Calculated properties

Compound	Symmetry	System	Functional	Remark	Result
the reaction Rh(C2H4)2* → Rh(C2H4)* + C2H4* on Al/Rh-terminated RhAl(110) precovered with 4.0 Al(CH3) per nm²	-	1.01 nm² cell	harmonic transition-state theory on rev-vdW-DF2	this method missed its lab check on clean surfaces' barriers; the layer rearranges into a lower form than its reference	log10(k$_{rev}$/s⁻¹) at 300 °C, per site at unit coverages -0.6
polar orthorhombic Hf$_{0.5}$Zr$_{0.5}$O$_{2}$ (space group Pca2_1) with 12.5% of the cations replaced by Gd and 6.25% of the anions replaced by F	-	stress-free, single Hf$_{14}$Zr$_{14}$Gd$_{4}$O$_{60}$F$_{4}$ special quasirandom structure, collective polarization reversal through the Pbcm intermediate with oxygen crossing the cation planes	r2SCAN+rVV10	-	mean anion displacement between the two polarization states, relative to the cations 0.732 Å; path-averaged Z* per anion -1.89 e
TaAl$_{3}$	I4/mmm, No. 139	D022 lattice held at a constant hydrostatic tension of 2 GPa and strained in tension along [001], other stresses relaxed, stress and strain counted from the hydrostatically loaded state	r²SCAN	-	lateral strain normal to both the tensile axis and [100] at 1% elongation -0.1 %; lateral strain normal to both the tensile axis and [100] at 2.5% elongation -0.3 %; lateral strain normal to both the tensile axis and [100] at 5% elongation -0.6 %; lateral strain normal to both the tensile axis and [100] at 7.5% elongation -0.8 %; lateral strain normal to both the tensile axis and [100] at 10% elongation -1.0 %; lateral strain normal to both the tensile axis and [100] at 12.5% elongation -1.1 %
thermal ALD of Cu on Cu(111) from Cu(P(CH$_{3}$)$_{3}$)Cp, then H$_{2}$O	-	doses: 10 Pa for 2 s then 100 Pa for 10 s, with 5 s purges	a mean-field microkinetic model on rev-vdW-DF2 (worse than guessing on published processes)	this model missed its lab check; the precursor already loosens a ligand as it lands; the model has no sink for the precursor's carbon, so any that stays limits growth; saturation is unsure, as dense layers rebuild the surface; no growth of Cu, with solid C favoured; that may be false, as this functional puts deposition too far uphill	net areal density of Cu atoms added per cycle at 200 °C 0.00 atoms/nm²
hydroxylated α-Al2O3(0001), with 15.3 bridging OH per nm²	-	band of the antisymmetric C-H stretch of CH2 bonded to two C (mixed with the antisymmetric C-H stretch of CH2 bonded to C and Si; antisymmetric C-H stretch of CH3 bonded to C; one mode per cell) at the reacting site after the step O-H* + Si(nPr)Cl3 → O-Si(nPr)Cl2* + HCl, 1.4 nm² cell	rev-vdW-DF2	such values missed their lab check in r2SCAN+rVV10; the product may have lower forms	ν̃_harm 3004 cm⁻¹
argutite (GeO$_{2}$)	-	$\mathrm{Hg_{Ge}}$, charge 0, spin 1, about D2h symmetry, nucleus: O with 3 Ge at 1.87 to 1.89 Å, 4.37 Å from the atom with the most spin, mean of 2 alike	r2SCAN on HSE06 geometries	in a test radical the isotropic part was over 25% off the all-electron value	¹⁷O hyperfine coupling (A$_{xx}$ + A$_{yy}$ + A$_{zz}$)/3 -8.08 MHz; anisotropic part b of the ¹⁷O hyperfine interaction (A∥ = a$_{iso}$ + 2b) -2.74 MHz
OsAl	Pm$\bar{3}$m, No. 221	Ru diffusing by the vacancy mechanism, substitutional on the Al site, paired with V_Al	RPBE on r2SCAN geometries	not checked against measurements; in the lowest pair an atom of Os has filled the Al vacancy and left its own site empty	vacancy–solute binding energy, positive for attraction 0.80 eV
amorphous phase of In-Ga-Zn-O with 1:4:1 cation stoichiometry	-	hydroxyl's O at interstitial H (charge +1)	LAK on r2SCAN geometries	such values missed their lab check; a learned potential made the glass; some sites include a lasting rearrangement of the glass	site-averaged magnitude of C_Q for ¹⁷O (32 sites) 6.03 MHz; min abs(C_Q) of ¹⁷O over 32 sites 3.21 MHz; maximum magnitude of the ¹⁷O quadrupolar coupling constant C_Q over 32 sites 7.56 MHz; ¹⁷O C_Q magnitude std. dev. (1σ, 32 sites) 1.07 MHz; site-averaged ¹⁷O quadrupolar coupling magnitude abs(C_Q) over 7 sites bonded to 2 Ga 6.30 MHz; site-averaged magnitude of C_Q for ¹⁷O coordinated to 1 Ga and 1 Zn (6 sites) 6.41 MHz